DFT results

PbHfO3 (Pna21, #33)
functional: DFT (PBE)
mass density: 9.97 g/cm3
energy relative to the most stable decomposition products: 14 meV per atom
E_coh per atom: 6.25 eV/atom

TaWN (P4/nmm)
functional: DFT (r2SCAN)
mass density: 16.88 g/cm3
energy relative to the most stable decomposition products: 78 meV per atom
E_coh per atom: 7.73 eV/atom
Fermi-level density of states: 0.22 per eV per atom

K2AuP (Cmcm)
functional: hybrid DFT (HSE06)
net spin moment: 0.00 Bohr magnetons per atom

POF2 (P21)
functional: r²SCAN+D4
calculated band-gap energy: 5.91 eV

CaMn6P4 (P-6m2, #187)
functional: DFT (PBE)
net spin moment: 0.00 Bohr magnetons per atom

ReRu4B5 (Amm2, #38)
functional: DFT (r2SCAN)
mass density: 10.51 g/cm3
energy relative to the most stable decomposition products: 43 meV per atom
E_coh per atom: 6.68 eV/atom
Fermi-level density of states: 0.35 per eV per atom

RbLi3BeO3 (Aem2, #39)
functional: hybrid DFT (HSE06)
calculated smallest direct gap: 6.22 eV

FeOsO4 (C2/m)
functional: r²SCAN+U
degree of spin polarisation of a current flowing in the best direction: 0.0 %
largest altermagnetic band splitting: 0.00 eV
average AM spin splitting: 0.000 eV

YNp2CN2 (P4/nmm)
functional: DFT (r2SCAN)
mass density: 10.89 g/cm3
E_coh per atom: 6.24 eV/atom

chalcopyrite ZnSnP2
functional: DFT (PBE)
formation energy from the elements: -0.21 eV/atom
expt.: formation enthalpy = -86.6 kJ/mol

ErPtSb (F-43m), species: N2, one step: N2
functional: DFT (r2SCAN)
−ΔE_rxn for N2 uptake: 2.09 eV per molecule
gravimetric N2 uptake in the first step: 2.4 %

MnFePt2 (I4/mmm, #139)
functional: r²SCAN+rVV10
net spin moment: 0.13 Bohr magnetons per atom

CuNiGa4S8 (P1)
functional: DFT (r2SCAN)
formation energy from the elements: -0.67 eV/atom

Ni4BeB (P6222)
functional: DFT (r2SCAN)
V/N: 8.9 Å3/atom

Y4Co3Al5 (P-6m2, #187)
functional: DFT (r2SCAN)
highest magnetic moment on any atom: 1.73 μ_B
saturation magnetic polarisation J_s: 0.00 T
unsigned degree of spin polarisation at E_F: 0.0 %
E(lowest non-FM order) − E(FM): -5 meV per magnetic atom

ScNi2Ga (P63/mmc)
functional: DFT (PBE)
shear modulus: 43.8 GPa
Young modulus: 117 GPa